First-principles data

- orthorhombic GaNdO3, +1% (001) biaxial strain: LAK net moment 0.6 μB/atom
- V2LiNaSe3S [C2/m, no. 12], +3% biaxial strain in (001), no Poisson relaxation: DFT-HSE06 theoretical band gap 0.6 eV
- NbFeO3 [R-3c, no. 167]: DFT-PBEsol energy of formation -1.8 eV/atom
- Li2TeCl6 [P-31m, no. 162], +4.5% [1-100] uniaxial strain: HSE06+D3 lattice constant a 6.615 Å, lattice constant c 6.012 Å, density 2.657 g/cm³, mean distance to the nearest neighbour 2.526 Å, shortest distance from Li to its first shell of neighbours 2.525 Å, longest distance from Li to its first shell of neighbours 2.641 Å
- HfFe2Pd9 [P4/mmm], -1% biaxial strain in the (110) plane: DFT-PBEsol net moment 0.7 μB/atom
- NiFe3Co4 [P-4m2, no. 115]: MS-PBEl net moment 1.9 μB/atom
- Pd2Bi [Cmc21]: DFT-r2SCAN elastic Debye temperature 185.7 K
- Hg8Pt [I4/mmm, no. 139]: DFT-PBEsol (remark: without LO-TO splitting) top optical phonon 92 cm-1
- GaCu2Mn [P4/mmm, no. 123]: LDA+SOC (remark: not the ground state) net moment 0.6 μB/atom
- Ca2SrBaAs2O [I4mm, no. 107]: DFT-r2SCAN theoretical band gap 1.1 eV
- Co2Ag2In3Sb3 [P3m1, no. 156], -3.6% [1-100] uniaxial strain: DFT-PBEsol density of states within about 0.2 eV of the Fermi level 0.537 states/eV per atom, uniaxial stress, positive in tension -2.238 GPa
- Ta2WS4Se2 [P-6m2, no. 187], -3% (0001) biaxial strain: r2SCAN+D3(BJ) strain normal to the (0001) plane 0.702 %
- NbCu2 [I4/mmm]: DFT-HSE06 theoretical band gap 0.0 eV
- LaPt4ZnGa2 [R-3m]: DFT-r2SCAN volume 18 Å³/atom
- ScSiGeTaO8 [I-4m2, no. 119]: r2SCAN+rVV10 hole mass (harmonic mean over directions) 3.206 m_e
- ScPt2Co [P4/mmm]: SevenNet-l3i5 (machine-learned potential) energy of formation -0.8 eV/atom